DFT results

Crystal & System & Theory & Remark & Lattice constant a [Å] & b-axis lattice parameter [Å] & Unit-cell edge c [Å] \\
\hline
polar orthorhombic (Pca21) Hf0.5Zr0.5O2 with La on 12.5% of the cation sites, Ge on 6.25% of the cation sites and compensating vacancies on 3.12% of the O sites & stress-free, one quasi-random Hf13Zr13La4Ge2O62 cell & DFT-PBEsol & not checked against measurements & 5.265 & 5.126 & 5.144 \\